Computed values

According to at 1064 nm, r2SCAN carried to HSE06's gap by Miller's rule, Rb2ZnTiO4 (P21) has a largest nonlinear optical coefficient d at 1064 nm with all waves polarised in the same direction of 4.23 pm/V, a d_powder(1064 nm) of 3.09 pm/V, a squared phase-matched non-linear coefficient over refractive index cubed at 1064 nm of 0.00 pm²/V² and a maximum phase-matched d_eff at 1064 nm of 0.00 pm/V.